First-principles data

LiCu2F5 in Cmcm, +2.4% uniaxial strain along [001]
functional: MACE-MPA-0 (machine-learned potential)
strain energy: 1.669 meV atom⁻¹
tension-positive uniaxial stress: 1.718 GPa

CuLuS₃Sr in Cmcm, #63, (001) biaxial strain, ε = +3%
functional: DFT-PBE
strain energy: 14.46 meV atom⁻¹
mean in-plane stress (negative in compression): 3.561 GPa

InAlO3 in R32, -1.5% uniaxial strain along [1-100]
functional: DFT-PBEsol
strain energy: 2.039 meV atom⁻¹
tension-positive uniaxial stress: -3.944 GPa

Al₂GeO₇Si in Cm, #8, (001) biaxial strain, ε = -0.5%
functional: DFT-PBE
strain energy: 0.437 meV atom⁻¹
mean in-plane stress (negative in compression): -1.286 GPa

Bi₃BrSe₄ in C2/m, #12, uniaxial strain ∥ [010]: +1.6%
functional: GFN1-xTB (tight binding)
strain energy: 1.233 meV atom⁻¹
tension-positive uniaxial stress: 0.969 GPa

GeNi₂Si in Pmc2₁, #26, (001) biaxial strain, ε = +3%
functional: optB86b-vdW
remark: doubtful: it includes the strain energy of another functional's geometry
strain energy: 7.739 meV atom⁻¹

33R-carborundum in R3m, #160, uniaxial strain ∥ [112̄0]: +1.5%
functional: PET-OMat-S (machine-learned potential)
strain energy: 3.273 meV atom⁻¹
tension-positive uniaxial stress: 6.554 GPa

Sn2PbSi in Pmm2, -1.5% biaxial strain in the (001) plane
functional: LAK
strain energy: 3.488 meV atom⁻¹
mean in-plane stress (negative in compression): -1.089 GPa

MoO₆W, 2D sheet, both in-plane lattice constants changed by -1.5%
functional: DFT-PBE
strain energy: 7.248 meV atom⁻¹
avg. in-plane σ2D (tension > 0): -4.153 N/m

cubic calcium titanium oxide, +2% biaxial strain parallel to (001), zero out-of-plane strain
functional: DFT-r2SCAN
strain energy: 12.77 meV atom⁻¹
mean in-plane stress (negative in compression): 8.492 GPa

MgZn3O4 in P3m1, +1% biaxial strain in the (11-20) plane, other dimensions held
functional: rigid-ion Morse (force field)
strain energy: 2.112 meV atom⁻¹
mean in-plane stress (negative in compression): 2.838 GPa

As₃Ga₂In₂P in Pm, #6, -3.6% biaxial strain parallel to (001), zero out-of-plane strain
functional: PET-OMat-S (machine-learned potential)
strain energy: 30.14 meV atom⁻¹
mean in-plane stress (negative in compression): -5.611 GPa